Simulation summary

Compound; Case; Method; Remark; Result
D023-ZrGa3; crystal structure from r2SCAN; r2SCAN + Boltzmann transport with a constant mean free path; "this method missed its lab check; so anisotropic that a polycrystal's value can lie far from the mean"; "apparent carrier density from the size of the mean Hall coefficient at 295 K 5.38 ×10²² cm⁻³; Hall mobility at 295 K per nm of mean free path 0.631 cm²/(V s)"
O1 Zn1; point defect Ge_Zn, +2 charge state, 1 × 10²⁰ defects per cm³, excluding scattering by free carriers, isotropic average; PBEsol (partly with r2SCAN force constants) + T-matrix and Boltzmann transport; "the same calculation in r2SCAN missed its lab check on dopants that give free carriers; the defect's scattering is probably a little low"; lattice thermal conductivity at 300 K (with only the defect's force-constant change) 36.5 W/(m K)
elementary step CH2C(O)O* + * → CHC(O)O* + H* on Mo(321); -; r2SCAN+rVV10//rev-vdW-DF2; the same calculation in rev-vdW-DF2 missed its lab check; activation barrier from the adsorbed reactant 0.62 eV
M-phase (P21/c) HfO2 (010) film with 6 layers of metal ions and vacuum on both sides; 2x1 slab supercell without adsorbates; HSE06 on r2SCAN+rVV10 geometries; "not checked against measurements; the k-mesh can miss a band edge"; electron affinity (from the bulk band edge, mean of both faces) 3.37 eV